Si–N bond cleavage by HF together with H3O⁺ in the silicon nitride cluster model Si(NH2)2F-NHSiH3 in aqueous solution, 1 M pre-complexed etchant, +3 explicit H2O, associative route by B3LYP-D4/C-PCM (remark: this method missed its lab check; probably overstates the barrier, as another protonated group would leave first; ωB97M-V's Si-N barriers are far below those from measured etch rates) → G(top) − G(bottom) at 25 °C for the two points that set the ωB97M-V barrier 30.2 kJ mol⁻¹